Simulation summary

Task: estimate the hybrid DFT (HSE06) result for monoclinic YNb(PO$_4$)$_2$(SO$_4$) [Cc, No. 9].
Answer: theoretical min. direct gap 4.04 eV and theoretical fundamental gap including spin–orbit effects 4.03 eV

Q: What does hybrid DFT (HSE06) give for trigonal PmRhTeO$_6$ [P-31c, No. 163] (remark: 4f levels left out)?
A: The theoretical min. direct gap is 4.15 eV, the theoretical fundamental gap including spin–orbit effects is 4.00 eV and the theoretical direct gap E$_g$,dir with spin-orbit coupling included is 4.12 eV.

Task: estimate the hybrid DFT (HSE06) result for trigonal KAlTiO$_4$ (potassium aluminum titanium oxide) [P31c, No. 159].
Answer: theoretical min. direct gap 6.01 eV and theoretical fundamental gap including spin–orbit effects 6.01 eV

Task: estimate the DFT (r2SCAN) result for Cs2Ga2O(BO3)2 [P21/c].
Answer: theoretical min. direct gap 4.61 eV